[r²SCAN+rVV10] thallium yttrium zirconium sulfide TlYZrS6 in Imm2, no. 44: density ρ = 4.62 g cm⁻³, cohesive energy (E_coh) = 4.85 eV per atom
[PBE] Na2BeGeO4 in Pc, no. 7: density ρ = 3.37 g cm⁻³, decomposition energy ΔE_d (compound minus competing phases) = 12 meV/atom, cohesive energy (E_coh) = 4.77 eV per atom
[r²SCAN+U] Lu4Fe3O12 in P1: density ρ = 7.98 g cm⁻³, decomposition energy ΔE_d (compound minus competing phases) = 63 meV/atom
[r²SCAN+D4] C4O2S4 in P21/c, no. 14: density ρ = 1.95 g cm⁻³, decomposition energy ΔE_d (compound minus competing phases) = 274 meV/atom
[r2SCAN] Cs2MgSn in Cmcm: density ρ = 3.76 g cm⁻³, decomposition energy ΔE_d (compound minus competing phases) = 34 meV/atom, cohesive energy (E_coh) = 1.80 eV per atom
[r2SCAN] L12 TiNi3 in Pm-3m, no spin: density ρ = 8.16 g cm⁻³, cohesive energy (E_coh) = 5.11 eV per atom, electronic DOS g(E_F) = 0.185 per eV per atom
[r2SCAN] Mn2CoGa in R-3m: density ρ = 7.71 g cm⁻³, cohesive energy (E_coh) = 3.69 eV per atom, electronic DOS g(E_F) = 0.38 per eV per atom
[r²SCAN+U] barium manganese oxide BaMnO2 in P21/c, no. 14: density ρ = 5.46 g cm⁻³, decomposition energy ΔE_d (compound minus competing phases) = 23 meV/atom
[r²SCAN+D4] P2H4S in Cmcm, no. 63: density ρ = 1.52 g cm⁻³, decomposition energy ΔE_d (compound minus competing phases) = 32 meV/atom
[r²SCAN+rVV10] FeO(OH)·2H2O in P21, no. 4: density ρ = 2.50 g cm⁻³, cohesive energy (E_coh) = 3.98 eV per atom
[r2SCAN] Lu2O2(SeO3) in Cmc21, no. 36: density ρ = 7.25 g cm⁻³, decomposition energy ΔE_d (compound minus competing phases) = 31 meV/atom, cohesive energy (E_coh) = 5.88 eV per atom
[r²SCAN+rVV10] bismuth cadmium vanadium oxide BiCd2VO6 in Cmc21, no. 36: density ρ = 6.97 g cm⁻³, decomposition energy ΔE_d (compound minus competing phases) = -4 meV/atom, cohesive energy (E_coh) = 4.57 eV per atom
[r²SCAN+rVV10] potassium bismuth bromide K2BiBr6 in P21/c, no. 14: density ρ = 4.25 g cm⁻³, decomposition energy ΔE_d (compound minus competing phases) = 66 meV/atom, cohesive energy (E_coh) = 2.70 eV per atom, electronic DOS g(E_F) = 0.69 per eV per atom
[r²SCAN+rVV10] Na2PO3 in P-31m, no. 162: density ρ = 2.95 g cm⁻³, decomposition energy ΔE_d (compound minus competing phases) = 1 meV/atom, cohesive energy (E_coh) = 4.74 eV per atom
[r2SCAN] Lu2CO in R-3m, no. 166: density ρ = 11.26 g cm⁻³, cohesive energy (E_coh) = 6.79 eV per atom, electronic DOS g(E_F) = 0.038 per eV per atom
[r²SCAN+U] cadmium chromium oxide Cd2Cr2O5 in C2/m, no. 12: density ρ = 6.45 g cm⁻³, decomposition energy ΔE_d (compound minus competing phases) = 97 meV/atom